1. wurtzite GaN with 33.3% Sc on the cation sublattice, (0001) film, equibiaxial strain -2%, one SQS realization, cell contents Ga32Sc16N48: DFT (LDA) (remark: not checked against measurements) electromechanical coupling kt² 4.0 %
2. wurtzite AlN with 25% Sc on the cation sublattice, (0001) film, equibiaxial strain -1%, one SQS realization, cell contents Al36Sc12N48: r²SCAN+rVV10 (remark: this method missed its lab check) electromechanical coupling kt² 12.0 %
3. wurtzite GaN with 50% Gd on the cation sublattice, zero stress, one Ga24Gd24N48 special quasirandom structure (SQS): DFT (LDA) (remark: not checked against measurements) electromechanical coupling kt² 16.5 %
4. wz-AlN:Mg,Ti with 16.7% Mg and 16.7% Ti as percentages of all cation sites, (0001) film, equibiaxial strain +1%, one SQS realization, cell contents Al32Mg8Ti8N48: DFT (LDA) (remark: the same calculation in r2SCAN+rVV10 missed its lab check) electromechanical coupling kt² 20.8 %
5. wurtzite AlN with 8.33% Sc on the cation sublattice, (0001) film, equibiaxial strain -2%, one SQS realization, cell contents Al44Sc4N48: r²SCAN+rVV10 (remark: this method missed its lab check) electromechanical coupling kt² 5.0 %
6. hexagonal wurtzite GaN with a cation-site Zn fraction of 4.17% and an anion-site O fraction of 4.17%, zero stress, one Ga46Zn2N46O2 special quasirandom structure (SQS): DFT (LDA) (remark: not checked against measurements) electromechanical coupling kt² 1.8 %
7. wz-AlN:Be,Si with 12.5% Be and 12.5% Si as percentages of all cation sites, zero stress, one Al36Be6Si6N48 special quasirandom structure (SQS): DFT-PBEsol (remark: the same calculation in r2SCAN+rVV10 missed its lab check) electromechanical coupling kt² 5.7 %
8. wurtzite BeO with Mg on 50% of the cation sites, stress-free, one quasi-random Be24Mg24O48 cell: r²SCAN+rVV10 (remark: not checked against measurements) electromechanical coupling kt² 23.7 %
9. wz-AlN:Mg,Zr with 8.33% Mg and 8.33% Zr as percentages of all cation sites, (0001) film, equibiaxial strain +1%, one SQS realization, cell contents Al40Mg4Zr4N48: DFT (r2SCAN) (remark: the same calculation in r2SCAN+rVV10 missed its lab check) electromechanical coupling kt² 13.5 %
10. wurtzite AlN with Sc on 25% of the cation sites, stress-free, one quasi-random Al36Sc12N48 cell: DFT-PBEsol (remark: the same calculation in r2SCAN+rVV10 missed its lab check) electromechanical coupling kt² 18.0 %
11. wurtzite Al0.75Sc0.25N with 16.7% Y on the cation sublattice, (0001) film, equibiaxial strain -3%, one SQS realization, cell contents Al28Sc12Y8N48: r²SCAN+rVV10 (remark: this method missed its lab check) electromechanical coupling kt² 9.8 %
12. wz-AlN:Zn,Ti with 4.17% Zn and 4.17% Ti as percentages of all cation sites, zero stress, one Al44Zn2Ti2N48 special quasirandom structure (SQS): DFT (LDA) (remark: the same calculation in r2SCAN+rVV10 missed its lab check) electromechanical coupling kt² 8.2 %
13. wurtzite ZnO with Be on 8.33% of the cation sites, (0001) film at -1% biaxial strain, one quasi-random Zn44Be4O48 cell: r²SCAN+rVV10 (remark: not checked against measurements) electromechanical coupling kt² 6.0 %
14. wurtzite Ga0.75Sc0.25N with Lu on 2.08% of the cation sites, stress-free, one quasi-random Ga35Sc12LuN48 cell: DFT (r2SCAN) (remark: not checked against measurements) electromechanical coupling kt² 7.0 %
15. wurtzite Al0.67Sc0.33N with Mg on 12.5% of the cation sites and compensating vacancies on 4.17% of the N sites, stress-free, one quasi-random Al26Sc16Mg6N46 cell: DFT (r2SCAN) (remark: the same calculation in r2SCAN+rVV10 missed its lab check) electromechanical coupling kt² 25.8 %
16. GaN in the wurtzite structure, (0001) layer biaxially strained by +1%: DFT-PBEsol (remark: not checked against measurements) electromechanical coupling kt² 2.0 %